Simulation summary

With PBEsol ΔSCF on r2SCAN+rVV10 geometries, we obtain for a surface Si atom (bonded to Si and 3 Ge, and to N of the adsorbate; 2.8 Å below the adsorbate-free surface's top heavy atom) beside intact adsorbed NH3 on Si0.5Ge0.5(100)(2×1) surface with one chlorine atom bonded to each end of every dimer (0.82 nm⁻² coverage) (remark: one random arrangement of the alloy) an E_B(Si 2p3/2) (adsorbate-free surface E_vac = 0, calibrated to one experimental line) of 105.88 eV and a Si 2p3/2 chemical shift referenced to the substrate's own Si 2p3/2 line of 0.52 eV.
Calculations on a surface Si atom (bonded to 3 Si, and to Si of the adsorbate; level with the adsorbate-free surface's top heavy atom) beside reacted SiH2 (turned into SiH3 (with H from the slab, on Si)) on H–Si(111) (one Si–H bond per top-layer atom) (0.87 nm⁻² coverage) with PBEsol ΔSCF on r2SCAN+rVV10 geometries (remark: its lab check passed, but had no case like this; other products may be lower) yield an E_B(Si 2p3/2) (adsorbate-free surface E_vac = 0, calibrated to one experimental line) of 104.15 eV and a Si 2p3/2 chemical shift referenced to the substrate's own Si 2p3/2 line of 0.03 eV.
With PBEsol ΔSCF on r2SCAN+rVV10 geometries, we obtain for a surface Si atom (bonded to 3 N, and to C of the adsorbate; 0.2 Å below the adsorbate-free surface's top heavy atom; one of 3 alike) beside reacted AlEt3 (split into Al (on N) and 3 × C2H5 (on Si)) on bare β-Si3N4(0001) (coverage 0.67 per nm²) (remark: its lab check passed, but had no case like this; the surface is metastable, as it has a lower form; other products may be lower) an E_B(Si 2p3/2) (adsorbate-free surface E_vac = 0, calibrated to one experimental line) of 106.89 eV and a Si 2p3/2 chemical shift referenced to the substrate's own Si 2p3/2 line of 0.17 eV.
With r2SCAN ΔSCF on r2SCAN+rVV10 geometries, we obtain for a Si atom (in C10H28GeO2SbSi2; bonded to 3 C and Sb; one of 2 alike) of the adsorbed product of the step O-Ge(OEt)3* + Sb(SiMe3)3 → O-Ge(OEt)2(Sb(SiMe3)2)* + SiMe3(OEt) (earlier: Ge(OEt)4 binds at O-H and loses OEt as EtOH) on low-cristobalite SiO2 (101) facet terminated by single silanols at 4.9/nm² (0.61 nm⁻² coverage) (remark: its lab check passed, but had no case like this; the product may have lower forms; less sure, as electrons probably drifted into a level that the hole pulls down) an E_B(Si 2p3/2) (adsorbate-free surface E_vac = 0, calibrated to one experimental line) of 105.85 eV, a Si 2p3/2 chemical shift referenced to the substrate's own Si 2p3/2 line of -2.80 eV and a core-hole screening contribution to the Si 2p3/2 BE shift relative to the substrate signal of -1.14 eV.